DFT results

r2SCAN meta-GGA gives an O atom (bonded to 3 In and 1 Ga; 3.13 Å from the defect) at interstitial H (charge -1; as H on metal; nearest metals In at 1.9 Å, In at 2.2 Å, Ga at 2.9 Å, Zn at 2.9 Å and In at 3.1 Å) in amorphous In-Ga-Zn-O (In:Ga:Zn = 10:1:1) (remark: such values missed their lab check; a learned potential made the glass; usually not the lowest form at this charge) a quadrupole coupling C_Q of ¹⁷O of -3.75 MHz and a field-gradient asymmetry η of 0.70. LAK on r²SCAN geometries gives an O atom (bonded to 1 In and 3 Zn at 1.89 to 2.18 Å) in amorphous In-Ga-Zn oxide (In:Ga:Zn = 2:1:2) (defect-free, quenched sample 7) (remark: such values missed their lab check; a learned potential made the glass; the sign means little, as η is near 1) a quadrupole coupling C_Q of ¹⁷O of -1.65 MHz. HSE06 on r²SCAN geometries predicts that an O atom (bonded to 2 In and 2 Ga; to 1 In and 3 Ga without the defect; 2.64 Å from the defect) at an O vacancy holding two H (charge 0; as two H on metals; the missing O was bonded to 1 In and 2 Ga; nearest metals Ga at 2.0 Å, Ga at 2.2 Å, In at 2.7 Å, In at 3.4 Å and In at 3.6 Å) in amorphous In-Ga-Zn-O (In:Ga:Zn = 3:1:1) (remark: such values missed their lab check; a learned potential made the glass) has a quadrupole coupling C_Q of ¹⁷O of 2.86 MHz. HSE06 on r²SCAN geometries predicts that an O atom (bonded to 1 In and 3 Zn; 3.44 Å from the defect) at an O vacancy (charge 0; the missing O was bonded to 2 In and 1 Ga; nearest metals In at 1.6 Å, Ga at 1.7 Å, In at 2.4 Å, Zn at 3.3 Å and In at 3.6 Å) in amorphous In-Ga-Zn-O (In:Ga:Zn = 5:1:6) (remark: such values missed their lab check; a learned potential made the glass; it may ionize in a larger cell) has a quadrupole coupling C_Q of ¹⁷O of -3.41 MHz. LAK on r²SCAN geometries predicts that an O atom (bonded to 2 In and 2 Ga; 3.13 Å from the defect) at an O vacancy holding one H (charge -1; as H on metal; the missing O was bonded to 3 In; nearest metals In at 1.7 Å, In at 1.7 Å, In at 2.2 Å, Zn at 3.1 Å and Zn at 3.3 Å) in low-density a-InGaZnO4 (ρ = 4.75 g/cm³) (remark: such values missed their lab check; a learned potential made the glass; it may ionize in a larger cell; metals trap two of the electrons, and in HSE06 such forms are almost never as stable as charge +1) has a quadrupole coupling C_Q of ¹⁷O of 2.01 MHz. r2SCAN meta-GGA gives an O atom (bonded to 2 In and 2 Zn; 3.71 Å from the defect) at an O vacancy (charge +2; the missing O was bonded to 2 In and 2 Zn; nearest metals Zn at 1.7 Å, In at 2.2 Å, In at 2.3 Å, Zn at 2.9 Å and Zn at 3.2 Å) in amorphous In-Zn oxide (In:Zn = 1:2) (remark: such values missed their lab check; a learned potential made the glass) a quadrupole coupling C_Q of ¹⁷O of 1.63 MHz and a field-gradient asymmetry η of 0.35. r2SCAN meta-GGA predicts that an O atom (bonded to 3 In and 1 Zn; 3.59 Å from the defect) at interstitial H (charge +1; as a hydroxyl; nearest metals Zn at 2.4 Å, Zn at 2.5 Å, In at 2.6 Å, Zn at 2.6 Å and Zn at 3.0 Å) in amorphous indium zinc oxide with an atomic In:Zn ratio of 2:1 (remark: such values missed their lab check; a learned potential made the glass; the sign means little, as η is near 1) has a quadrupole coupling C_Q of ¹⁷O of 1.39 MHz and a field-gradient asymmetry η of 0.94. LAK on r²SCAN geometries gives an O atom (bonded to 2 In and 1 Ga; 3.18 Å from the defect) at an O vacancy holding two H (charge +2; as one H on metal and a hydroxyl; the missing O was bonded to 2 Ga; nearest metals Ga at 1.8 Å, Ga at 2.0 Å, Ga at 2.7 Å, In at 3.3 Å and In at 3.5 Å) in amorphous indium gallium oxide with an atomic In:Ga ratio of 1:2 (remark: such values missed their lab check; a learned potential made the glass; the sign means little, as η is near 1) a quadrupole coupling C_Q of ¹⁷O of -4.31 MHz. r²SCAN with semicore states gives an O atom (bonded to 3 Ga at 1.83 to 2.10 Å) in amorphous In-Ga-Zn-O (In:Ga:Zn = 1:4:1) (pristine, quenched model 4) (remark: such values missed their lab check; a learned potential made the glass) a quadrupole coupling C_Q of ¹⁷O of 5.52 MHz. LAK on r²SCAN geometries predicts that an O atom (bonded to 4 Zn at 1.91 to 2.06 Å) in amorphous In-Ga-Zn-O (In:Ga:Zn = 1:1:4) (pristine, quenched model 6) (remark: such values missed their lab check; a learned potential made the glass) has a quadrupole coupling C_Q of ¹⁷O of 1.64 MHz. LAK on r²SCAN geometries gives an O atom (bonded to 3 Ga; 3.36 Å from the defect) at an O vacancy (charge 0; the missing O was bonded to 1 In and 2 Ga; nearest metals In at 1.8 Å, Ga at 1.8 Å, Ga at 3.0 Å, Ga at 3.1 Å and Ga at 3.5 Å) in amorphous indium gallium oxide with an atomic In:Ga ratio of 1:5 (remark: such values missed their lab check; a learned potential made the glass) a quadrupole coupling C_Q of ¹⁷O of 5.61 MHz. LAK on r²SCAN geometries gives an O atom (bonded to 1 Ga and 3 Zn at 1.88 to 2.07 Å) in amorphous gallium zinc oxide with an atomic Ga:Zn ratio of 1:5 (pristine, quenched model 5) (remark: such values missed their lab check; a learned potential made the glass) a quadrupole coupling C_Q of ¹⁷O of -2.64 MHz. HSE06 on r²SCAN geometries gives an O atom (bonded to 2 Ga and 1 Zn; 3.88 Å from the defect) at an O vacancy holding one H (charge -1; as H on metal; the missing O was bonded to 1 Ga and 3 Zn; nearest metals Zn at 1.7 Å, Zn at 1.9 Å, Ga at 2.2 Å, Zn at 2.6 Å and Ga at 3.2 Å) in amorphous Ga-Zn oxide (Ga:Zn = 1:1) (remark: such values missed their lab check; a learned potential made the glass; metals trap two of the electrons) a quadrupole coupling C_Q of ¹⁷O of -4.06 MHz. HSE06 on r²SCAN geometries predicts that an O atom (bonded to 2 Ga and 1 Zn; 2.88 Å from the defect) at interstitial H (charge -1; as a hydroxyl; nearest metals Ga at 2.5 Å, Ga at 2.7 Å, Ga at 3.1 Å, Ga at 3.3 Å and Ga at 3.3 Å) in amorphous gallium zinc oxide with an atomic Ga:Zn ratio of 2:1 (remark: such values missed their lab check; a learned potential made the glass; metals trap two of the electrons; includes a lasting rearrangement of the glass) has a quadrupole coupling C_Q of ¹⁷O of 5.02 MHz. LAK on r²SCAN geometries gives an O atom (bonded to 1 Ga and 2 Zn; 2.87 Å from the defect) at an O vacancy holding one H (charge +1; as H on metal; the missing O was bonded to 1 Ga and 2 Zn; nearest metals Ga at 1.8 Å, Zn at 1.9 Å, Zn at 2.1 Å, Zn at 2.9 Å and Ga at 3.3 Å) in amorphous In-Ga-Zn oxide (In:Ga:Zn = 2:1:3) (remark: such values missed their lab check; a learned potential made the glass) a quadrupole coupling C_Q of ¹⁷O of 3.59 MHz. r2SCAN meta-GGA gives an O atom (of a hydroxyl; neighbours Zn at 2.14 Å (which has 5 O), In at 2.18 Å (5 O), In at 2.36 Å (6 O), In at 2.50 Å (6 O); H at 0.978 Å; 0.98 Å from the defect) at interstitial H (charge +1; as a hydroxyl; nearest metals In at 2.3 Å, In at 2.5 Å, In at 2.6 Å, Zn at 2.7 Å and In at 2.8 Å) in amorphous In-Ga-Zn-O (In:Ga:Zn = 3:2:1) (remark: such values missed their lab check; a learned potential made the glass) a quadrupole coupling C_Q of ¹⁷O of -5.29 MHz and a field-gradient asymmetry η of 0.21. r²SCAN with semicore states predicts that an O atom (bonded to 2 In and 1 Ga at 1.92 to 2.10 Å) in amorphous indium gallium oxide with an atomic In:Ga ratio of 1:1 (pristine, quenched model 6) (remark: such values missed their lab check; a learned potential made the glass) has a quadrupole coupling C_Q of ¹⁷O of 4.34 MHz. r2SCAN meta-GGA gives an O atom (neighbours Ga at 1.94 Å (which has 5 O), In at 2.07 Å (6 O), In at 2.16 Å (6 O); 3.02 Å from the defect) at interstitial H (charge -1; as H on metal; nearest metals In at 1.8 Å, Ga at 1.9 Å, In at 2.5 Å, Zn at 2.6 Å and In at 3.2 Å) in amorphous In-Ga-Zn oxide (In:Ga:Zn = 2:3:1) (remark: such values missed their lab check; a learned potential made the glass; usually not the lowest form at this charge) a quadrupole coupling C_Q of ¹⁷O of 2.75 MHz and a field-gradient asymmetry η of 0.51. LAK on r²SCAN geometries predicts that an O atom (bonded to 2 Ga and 1 Zn; 2.97 Å from the defect) at an O vacancy (charge 0; the missing O was bonded to 2 Ga and 2 Zn; nearest metals Ga at 1.5 Å, Zn at 1.5 Å, Ga at 1.9 Å, Zn at 2.9 Å and Ga at 3.5 Å) in amorphous gallium zinc oxide with an atomic Ga:Zn ratio of 1:2 (remark: such values missed their lab check; a learned potential made the glass) has a quadrupole coupling C_Q of ¹⁷O of 4.30 MHz. LAK on r²SCAN geometries gives an O atom (bonded to 3 Ga at 1.80 to 1.91 Å) in amorphous gallium zinc oxide with an atomic Ga:Zn ratio of 5:1 (pristine, quenched model 3) (remark: such values missed their lab check; a learned potential made the glass) a quadrupole coupling C_Q of ¹⁷O of 5.04 MHz. HSE06 on r²SCAN geometries predicts that an O atom (bonded to 1 In, 1 Ga and 2 Zn; 2.64 Å from the defect) at an O vacancy (charge +2; the missing O was bonded to 1 In, 2 Ga and 1 Zn; nearest metals In at 2.0 Å, Ga at 2.3 Å, Zn at 2.4 Å, Ga at 2.4 Å and In at 2.7 Å) in amorphous In-Ga-Zn-O (In:Ga:Zn = 1:3:2) (remark: such values missed their lab check; a learned potential made the glass; includes a lasting rearrangement of the glass) has a quadrupole coupling C_Q of ¹⁷O of 2.78 MHz. LAK on r²SCAN geometries predicts that an O atom (bonded to 1 In and 3 Zn; 3.23 Å from the defect) at an O vacancy with one H 4.0 Å away (charge -1; as H on metal; the missing O was bonded to 2 In and 2 Zn; the metals nearest to the vacant site are In at 1.3 Å, In at 1.7 Å, In at 2.8 Å, Zn at 3.8 Å and Ga at 3.8 Å) in amorphous In-Ga-Zn-O (In:Ga:Zn = 3:1:2) (remark: such values missed their lab check; a learned potential made the glass; metals trap two of the electrons, and in HSE06 such forms are almost never as stable as charge +1) has a quadrupole coupling C_Q of ¹⁷O of -2.46 MHz. HSE06 on r²SCAN geometries gives an O atom (bonded to 3 In and 1 Ga; 2.73 Å from the defect) at an O vacancy (charge 0; the missing O was bonded to 3 In; nearest metals In at 1.7 Å, In at 2.0 Å, In at 2.2 Å, In at 3.2 Å and In at 3.3 Å) in amorphous indium gallium oxide with an atomic In:Ga ratio of 2:1 (remark: such values missed their lab check; a learned potential made the glass) a quadrupole coupling C_Q of ¹⁷O of 2.44 MHz. r2SCAN meta-GGA predicts that an O atom (bonded to 4 In; 3.97 Å from the defect) at an O vacancy (charge +2; the missing O was bonded to 4 In; nearest metals In at 2.2 Å, In at 2.2 Å, In at 2.4 Å, In at 2.4 Å and In at 3.0 Å) in amorphous indium zinc oxide with an atomic In:Zn ratio of 5:1 (remark: such values missed their lab check; a learned potential made the glass; the sign means little, as η is near 1) has a quadrupole coupling C_Q of ¹⁷O of 1.93 MHz and a field-gradient asymmetry η of 0.99. HSE06 on r²SCAN geometries gives an O atom (bonded to 3 Ga; 3.26 Å from the defect) at interstitial H (charge +1; as a hydroxyl; nearest metals Ga at 2.4 Å, Ga at 2.5 Å, Ga at 3.0 Å, Ga at 3.1 Å and Ga at 3.2 Å) in amorphous Ga2O3 (remark: such values missed their lab check; a learned potential made the glass) a quadrupole coupling C_Q of ¹⁷O of 5.36 MHz. r²SCAN with semicore states gives an O atom (bonded to 1 In, 2 Ga and 1 Zn at 1.88 to 2.34 Å) in amorphous In-Ga-Zn oxide (In:Ga:Zn = 1:2:1) (defect-free, quenched sample 8) (remark: such values missed their lab check; a learned potential made the glass) a quadrupole coupling C_Q of ¹⁷O of 3.50 MHz. r2SCAN meta-GGA gives an O atom (of a hydroxyl; neighbours Zn at 2.09 Å (which has 5 O), In at 2.13 Å (5 O), In at 2.49 Å (5 O); H at 1.002 Å; 1.0 Å from the defect) at interstitial H (charge -1; as a hydroxyl; nearest metals Zn at 2.3 Å, Zn at 2.4 Å, In at 2.5 Å, Zn at 2.7 Å and Ga at 2.8 Å) in amorphous In-Ga-Zn oxide (In:Ga:Zn = 5:1:3) (remark: such values missed their lab check; a learned potential made the glass; the structure isn't a minimum in HSE06; it may ionize in a larger cell; metals trap two of the electrons, and in HSE06 such forms are almost never as stable as charge +1; includes a lasting rearrangement of the glass; the sign means little, as η is near 1) a quadrupole coupling C_Q of ¹⁷O of 3.76 MHz and a field-gradient asymmetry η of 0.97. LAK on r²SCAN geometries predicts that an O atom (bonded to 4 Zn; 3.51 Å from the defect) at an O vacancy holding one H (charge -1; as H on metal; the missing O was bonded to 1 Ga and 3 Zn; nearest metals Zn at 1.5 Å, Ga at 1.7 Å, Zn at 2.0 Å, Zn at 2.3 Å and Ga at 3.5 Å) in amorphous In-Ga-Zn-O (In:Ga:Zn = 1:3:6) (remark: such values missed their lab check; a learned potential made the glass; metals trap two of the electrons, and in HSE06 such forms are almost never as stable as charge +1) has a quadrupole coupling C_Q of ¹⁷O of 1.92 MHz. r²SCAN with semicore states gives an O atom (bonded to 3 In at 2.08 to 2.26 Å) in amorphous In-Ga oxide (In:Ga = 3:1) (defect-free, quenched sample 8) (remark: such values missed their lab check; a learned potential made the glass) a quadrupole coupling C_Q of ¹⁷O of 4.53 MHz. r2SCAN meta-GGA predicts that an O atom (bonded to 2 In, 1 Ga and 1 Zn; 3.38 Å from the defect) at an O vacancy holding one H (charge -1; as H on metal; the missing O was bonded to 1 In, 1 Ga and 1 Zn; nearest metals Ga at 1.5 Å, In at 1.8 Å, Zn at 2.1 Å, In at 3.6 Å and In at 3.6 Å) in amorphous In-Ga-Zn-O (In:Ga:Zn = 2:1:1) (remark: such values missed their lab check; a learned potential made the glass; it may ionize in a larger cell; metals trap two of the electrons, and in HSE06 such forms are almost never as stable as charge +1) has a quadrupole coupling C_Q of ¹⁷O of 1.42 MHz and a field-gradient asymmetry η of 0.78. r²SCAN with semicore states predicts that an O atom (bonded to 2 In and 2 Zn at 1.96 to 2.47 Å) in amorphous indium zinc oxide with an atomic In:Zn ratio of 1:3 (pristine, quenched model 7) (remark: such values missed their lab check; a learned potential made the glass; the sign means little, as η is near 1) has a quadrupole coupling C_Q of ¹⁷O of 1.64 MHz. LAK on r²SCAN geometries predicts that an O atom (bonded to 3 In and 1 Zn; 2.65 Å from the defect) at an O vacancy holding two H (charge 0; as two H on metals; the missing O was bonded to 3 In; nearest metals In at 2.1 Å, In at 2.2 Å, In at 2.2 Å, In at 3.0 Å and In at 3.4 Å) in amorphous In-Ga-Zn oxide (In:Ga:Zn = 4:1:1) (remark: such values missed their lab check; a learned potential made the glass) has a quadrupole coupling C_Q of ¹⁷O of -1.31 MHz.